DFT results

Crystal & Space group & System & observed & Theory & Remark & Calculated E$_{gap}$ [eV] \\
\hline
hexagonal Fe$_3$HoBC & P6$_3$/mmc, hexagonal & - & - & PBEsol+DMFT & 4f levels left out & 0.0 \\
Pd$_2$In & No. 62 & (001) face, 16.5 Å slab & - & r2SCAN+rVV10 & - & 0.0 \\
Pd4Au & Immm & - & - & DFT-HSE06 & - & 0.0 \\
Pt$_4$Ag & No. 87 & (110) face, 13.3 Å slab & - & vdW-DF3-opt2 & - & 0.0 \\
silicon carbide & No. 160 & - & SiC (6H, P63mc): band gap 3.03 eV (0 K, indirect) & HISS & - & 2.6 \\
PbCdSn$_2$Te$_4$ & No. 12 & (010) face, 11.1 Å slab & - & r2SCAN+rVV10 & - & 0.3 \\
NbWMo & I4mm & (100) surface, 11.1 Å film & - & DFT-HSE06 & - & 0.0 \\
Pt$_2$Ni$_8$Ga & No. 12 & (110) face, 6.9 Å slab & - & HISS & - & 0.0 \\
InAlTe$_3$ & No. 36 & - & - & rVV10 & - & 0.3 \\
TiGeO$_4$ & No. 12 & (110) face, 10.5 Å slab & - & DFT-HSE06 & - & 4.5 \\
Hf$_2$Zr$_3$Se$_7$Te$_3$ & No. 8 & - & - & DFT (LDA) & - & 0.0 \\
La$_2$Cu$_2$O$_5$ & No. 55 & - & - & HSE03 & - & 0.0 \\
ZrTi3N2 & Amm2 & - & - & DFT-HSE06 & - & 0.0 \\
Ni$_2$SnTe$_2$ & No. 194 & free-standing 2D crystal, 2-layer slab & - & TM & - & 0.0 \\
CaYCu2Ge2 & P-3m1 & (11-20) surface, 4.2 Å film & - & r2SCAN+SOC & - & 0.0 \\
TiVPtSe6 & Cm & - & - & r2SCAN+D3(BJ) & - & 0.0 \\